DFT results

When tetragonal sodium niobium oxide (P4/mbm) is calculated with r2SCAN, the nearest neighbours (Nb–O) is 1.98 Å and the nearest neighbours (Na–O) is 2.50 Å.
When Zr8C3O2 (C2/m) is calculated with r2SCAN, the nearest neighbours (Zr–C) is 2.27 Å and the nearest neighbours (Zr–O) is 2.27 Å.
We ran r2SCAN on tetragonal ordered LaIn₀.₂Ga₀.₈ (P4/mmm) and found that its nearest neighbours (La–Ga) is 3.26 Å and its nearest neighbours (La–In) is 3.42 Å.
We ran r2SCAN+U on LiTl2NpCl6 (P21/c) and found that its nearest neighbours (Li–Cl) is 2.58 Å, its nearest neighbours (Np–Cl) is 2.74 Å and its nearest neighbours (Tl–Cl) is 3.22 Å.
When cubic AgF₆LuRb₂ (Fm3̄m) is calculated with r2SCAN, the nearest neighbours (Lu–F) is 2.12 Å, the nearest neighbours (Ag–F) is 2.40 Å and the nearest neighbours (Rb–F) is 3.20 Å.
When hexagonal InLa₂ (P6̄m2) is calculated with r2SCAN, the nearest neighbours (La–La) is 3.23 Å and the nearest neighbours (La–In) is 3.29 Å.
We ran r2SCAN on AgGaAl6 (P4/mmm) and found that its nearest neighbours (Al–Al) is 2.70 Å and its nearest neighbours (Ag–Ga) is 2.73 Å.
When triclinic K₂O₂SSi (P1̄) is calculated with r2SCAN, the nearest neighbours (Si–O) is 1.58 Å, the nearest neighbours (Si–S) is 2.08 Å and the nearest neighbours (K–O) is 2.69 Å.
When monoclinic Cs₃PmS₆U₂ (C2/m) is calculated with r2SCAN+rVV10, the nearest neighbours (U–S) is 2.83 Å, the nearest neighbours (Pm–S) is 2.85 Å and the nearest neighbours (Cs–S) is 3.48 Å.
We ran r2SCAN on tetragonal CoMo₄V₅ (P4/mmm) and found that its nearest neighbours (V–Co) is 2.57 Å and its nearest neighbours (V–Mo) is 2.62 Å.
We ran r2SCAN on Pd5Zn2In (I4/mmm) and found that its nearest neighbours (Pd–Zn) is 2.59 Å, its nearest neighbours (Pd–In) is 2.83 Å and its nearest neighbours (Pd–Pd) is 2.83 Å.
We ran r2SCAN on tetragonal CaGaIn₂ (P4/mmm) and found that its nearest neighbours (Ca–Ga) is 3.20 Å and its nearest neighbours (In–In) is 3.20 Å.